Computed values

interstitial O near the interfaces of SiO₂ on 4H-SiC(0001) and (000-1), 0.6 Å into the amorphous SiO2 from interface 2, the C face, (000-1), of 4H-SiC against SiO2, bonded to 2 Si at charge 0, bonded to 2 Si at charge -2, Fermi level at the VBM of 4H-SiC, against O2 molecules
functional: HSE06
remark: one site in one model; the defect moves or rebonds away from this site; not checked against measurements
E^f (q = 0): -2.20 eV

wet chemical oxidation of the Si-Si bond of SiF₃-SiH₂F (Si cluster model) with aqueous H₂O₂, with 3 more explicit water molecules and 1 mol dm⁻³ etchant, oxidation in more than one step, not the most favourable route found
functional: ωB97M-V/SMD//B3LYP-D4
remark: this method missed its lab check
free energy of activation ΔG_act (25 °C, max. rise from reactants or any prior minimum): 43.4 kJ/mol

monoclinic HfO₂ (P2₁/c, No. 14), lutetium at the hafnium position, charge 0, spin 1/2, about C1 symmetry, nucleus: O with 2 Hf at 2.01 to 2.03 Å and 1 Lu at 2.24 Å, 2.85 Å from the atom with the most spin
functional: HSE06
remark: a lower, rearranged state exists
¹⁷O HFC principal value A_ii (lowest in magnitude): 1.35 MHz
intermediate-magnitude principal value of the ¹⁷O hyperfine tensor: 1.57 MHz
¹⁷O principal hyperfine coupling constant (largest in magnitude): -11.1 MHz
core contribution to the ¹⁷O Fermi contact term: 3.39 MHz

theta-Al₂O₃, hydrogen interstitial defect, total magnetization (μB): 0 for q = +1, 1 for q = 0
functional: r²SCAN
remark: one charge is never the lowest (negative U)
ΔQ in the one-dimensional configuration coordinate diagram (+1/0): 1.96 amu^½ Å
largest single-atom relaxation between charge states +1 and 0: 0.59 Å

rhombohedral LiNbO₃ (R3c, No. 161), tungsten interstitial defect
functional: HSE06
remark: a lower state may be missing; spin-orbit coupling matters here, and is left out; less sure for a partly filled d or f shell; the host's gap is unsure; the guest may have taken a host atom's site; this method missed its lab check
transition level (+2/0) above E_v: 4.12 eV
transition level (+2/0) below E_c: 1.01 eV

c-BN, oxygen at the nitrogen position neighboring carbon at the nitrogen position, charge +1, spin 1/2, about C1 symmetry, nucleus: C with 4 B at 1.53 to 1.72 Å, part of the defect and with the most spin
functional: HSE06
isotropic ¹³C hyperfine coupling constant: 10.9 MHz
b(¹³C) (where A∥ = a + 2b): 42.1 MHz
local spin population from Voronoi analysis: 0.357 electrons
integrated s spin density inside the atomic PAW sphere: 0.009 electrons
p-orbital spin population in the atom's PAW sphere: 0.233 electrons

Si-I, substitutional tellurium impurity neighboring a substitutional arsenic impurity, global-minimum configuration found for each charge state
functional: DD-r2SCAN
relaxation volume ΔV_rel of the +1 charge state, Fermi energy at the valence band edge: 15.4 Å3
relaxation volume (charge state +1, electron reservoir at the CBM): 12.7 Å3
biaxial strain coefficient of the formation energy ((001) plane, tensile strain positive) in charge state +1, Fermi energy at the valence-band maximum: -121 meV/%
strain derivative of the defect formation energy for uniaxial stress along [110] (tensile strain positive), charge state +1, E_F at the VBM, minimum over defect orientations: -85 meV/%
upper limit over orientations of the formation energy vs. tensile strain slope, uniaxial stress along [110], charge +1, Fermi energy at the valence band edge: -28 meV/%

elementary step SiFN(CH₃)₂* → N(CH₃)₂* + SiF* over silicon-terminated ZrSi₂(021) indexed with c < a < b
functional: rev-vdW-DF2
remark: this method missed its lab check
activation barrier relative to the adsorbed reactant: 0.51 eV

[AsO(PO₄)(OH)]³⁻(aq), trigonal pyramidal, singlet, ligand bound by 1 phosphoryl O; ligand, in any protonation state: phosphate
functional: B3LYP-D4/C-PCM with 12 explicit outer waters
As–O(ligand phosphoryl) bond distance (mean): 1.900 Å
average As–O(oxo) bond length: 1.717 Å
average As–OH bond length: 1.854 Å
number of H-bonds donated by the solute to the outer waters: 0.00
number of H-bonds accepted by the solute from the outer waters: 12

Si (Fd-3m) with Zn on 1.56% of the Si sites (7.7×10²⁰ cm⁻³), periodic array of neutral dopants, at the undoped r2SCAN lattice, no spin-orbit coupling
functional: TASK on r2SCAN geometries
remark: not checked against measurements
ΔE_VBM (doped minus undoped, host cores aligned): 0.329 eV
remaining spectral weight at the top of the valence band: 77 %
projection of the VBM state onto Zn: 9.8 %
doping-induced conduction band edge shift (aligned at the host cores): 0.095 eV
band-unfolding weight of the CBM state: 98 %
fraction of the conduction band edge state on zinc: 1.0 %

NbSi₂ (P6₂22, No. 180), diffusion of interstitial boron, in the (001) plane, along the fastest direction, B₂H₆ and H₂ at 1 bar each, hypothetical dilute solid solution with no compound phases
functional: r2SCAN + harmonic transition-state theory
remark: not checked against measurements; beyond the dilute limit, so only a formal value
log10 permeability in atoms/(m·s) at 400 °C: 4.6
log10 permeability in atoms/(m·s) at 800 °C: 13.4

surface reaction Si₃H₈* → SiH₃SiHSiH₃* + H* over PtSi(011), Si-terminated, axes b < a < c, with a preadsorbed F density of 5.1 per nm², surface cell area 1.58 nm²
functional: harmonic transition-state theory on optB88-vdW//rev-vdW-DF2
remark: the same calculation in rev-vdW-DF2 missed its lab check on clean surfaces' barriers; it may split as it lands
log10(k_1/s⁻¹), forward step, T = 200 °C: 7.9
log10(k_1/s⁻¹), forward step, T = 300 °C: 8.7
log10(k_1/s⁻¹), forward step, T = 400 °C: 9.3

uncovered (0001) face of ruthenium, band of the torsion of CH3 bonded to N (the lower in wavenumber of 2 such; 4 modes per cell) at the reacting site after the step Hf(NMe2)4 → Hf(NMe2)3* + NMe2*, cell area 1.0 nm²
functional: GGA-PBEsol
remark: not checked against measurements; the product may have lower forms
infrared intensity per cell for polarization perpendicular to the surface: 0.3 km/mol

(110)-oriented rutile GeO₂ with a bare surface, reaction Ge* + Hacac(g) → Ge(acac)* + H* (on O) at a top Ge atom (originally bonded to 5 O), 1.43 nm² surface cell
functional: ωB97M-V//r2SCAN+rVV10
remark: not checked against measurements; sensitive to the slab's thickness
ΔE_uptake of the ligand: -2.87 eV

Mn substituting for Ni at the Σ5 (310)[001] symmetric tilt grain boundary in fluorite NiSi₂, solute concentration at the boundary of 1 atom/0.92 nm²
functional: RPBE
remark: not checked against measurements; the fracture surfaces are metastable; the cut leaves faces that lie above the crystal's plain ones
change in Griffith work of interfacial separation per solute atom (Rice-Wang, negative if embrittling), solute at the energetically preferred site on either fracture surface: 0.21 eV

entrance-channel complex of the gas-phase WO(NH₂)Cl₃ + NH₃ → WO(NH₂)₂Cl₂ + HCl protolysis, S = 0
functional: ωB97X-D3(BJ)
r(W–Cl) of the scissile bond: 2.45 Å
Mayer bond order of the reaction's scissile W–Cl bond: 0.86
r(H–N) of the scissile bond: 1.02 Å
Mayer bond order of the reaction's scissile H–N bond: 0.95
W–N separation for the bond created by the reaction: 2.29 Å
W–N Mayer BO (bond made in the reaction): 0.48

cubic InP (F4̄3m, No. 216), phosphorus vacancy neighboring cadmium at the indium position, charge 0, atom: Cd with 3 P at 2.49 Å, part of the defect
functional: r2SCAN ΔSCF
remark: such values missed their lab check, which had only other elements; one k-point can split like atoms by about 0.3 eV
Cd 3d binding energy minus that of cadmium substituting for indium in charge state -1: 0.80 eV
initial-state contribution to the Cd 3d core-level shift relative to substitutional Cd on the In site in charge state -1: 0.74 eV
final-state component of the Cd 3d CLS (vs. Cd_In with q = -1): 0.06 eV

anatase (TiO₂), yttrium at the titanium position neighboring nitrogen at the oxygen position, global-minimum configuration found for each charge state
functional: r²SCAN
remark: the pair may not be bound; not checked against measurements
relaxation volume ΔV_rel of the -2 charge state, Fermi energy at the valence band edge: 18.4 Å3
relaxation volume (charge state -2, electron reservoir at the CBM): 19.5 Å3
biaxial strain coefficient of the formation energy ((001) plane, tensile strain positive) in charge state -2, Fermi energy at the valence-band maximum: -257 meV/%
strain derivative of the defect formation energy for uniaxial stress along [100] (tensile strain positive), charge state -2, E_F at the VBM, minimum over defect orientations: -122 meV/%
upper limit over orientations of the formation energy vs. tensile strain slope, uniaxial stress along [100], charge -2, Fermi energy at the valence band edge: -86 meV/%

three-N-backbonded Ga dangling bond plus NH₂ near the interface between Si₃N₄ and the polar faces of Al₀.₂₅Ga₀.₇₅N, 0.6 Å inside Al₀.₂₅Ga₀.₇₅N from interface 1, where its (0001) metal face meets Si₃N₄
functional: HISS
remark: one site in one model; shallow levels aren't counted; a lower structure may be missing; the passivant also bonds to other atoms; the carrier is trapped on other atoms nearby; its depth differs with its charge
q(E_F = E_VBM), Al₀.₂₅Ga₀.₇₅N: 2 e
stable charge q at the Al₀.₂₅Ga₀.₇₅N conduction-band edge Fermi level position: 0.00 e

As dangling bond (backed by one Al, one Ga and one In) with added OH near the interface of Al2O3 on As-terminated In0.5Ga0.5As(001), distance from interface 1 1.1 Å, within In₀.₅Ga₀.₅As, upper (001) face ending in As and adjoining Al₂O₃
functional: r²SCAN
remark: one site in one model; the site was built around H, so may be tight; a lower structure may be missing; the passivant doesn't stay bonded at the defect; the defect moves or rebonds away from this site; not checked against measurements
binding energy (positive if bound) relative to a free OH radical, charge 0 before and after: 4.23 eV
OH dissociation energy to the free OH radical, Fermi level at the valence-band edge of In₀.₅Ga₀.₅As: 3.95 eV
binding energy of OH relative to the free radical (positive = bound), Fermi energy at the In₀.₅Ga₀.₅As gap centre: 4.04 eV
OH dissociation energy to the free OH radical, Fermi level at the conduction-band edge of In₀.₅Ga₀.₅As: 4.14 eV

uncovered (110) face of molybdenum, O atom (bonded to C and Hf, and to Mo of the surface; one of 3 alike) of intact adsorbed Hf(OtBu)4, at a coverage of 0.65/nm²
functional: PBEsol ΔSCF on r2SCAN+rVV10 geometries
remark: not checked against measurements
core-level O 1s binding-energy shift (relative to O bonded to C and Hf in gaseous Hf(OtBu)4, after adding the adsorbate-free surface's work function): -0.20 eV

vapor-phase SiCl₂ insertion into a bond of CuI producing Cu(SiCl₂I)
functional: PW6B95-D3(BJ)//ωB97X-D3(BJ)
remark: the same calculation in ωB97M-V missed its lab check on transition metals' reaction enthalpies
enthalpy of reaction at 298 K: -125.0 kJ/mol

rutile SnO₂ (P4₂/mnm, No. 136), palladium at the tin position, charge -1, spin 1/2, about C2h symmetry, nucleus: Pd with 6 O at 2.03 to 2.19 Å, part of the defect and with the most spin
functional: PBEsol on HSE06 geometries
local spin population from Voronoi analysis: 0.524 electrons

the reactant complex of the gas-phase abstraction Cu(P(CH3)3)(acac) + OH → Cu(CH3C(O)CHC(CH2)O)(P(CH3)3) + H2O, doublet; acac: acetylacetonate
functional: PBE0-D3(BJ)//ωB97X-D3(BJ)
remark: not checked against measurements
relative enthalpy at 298 K (vs. separated reactants): -193.6 kJ/mol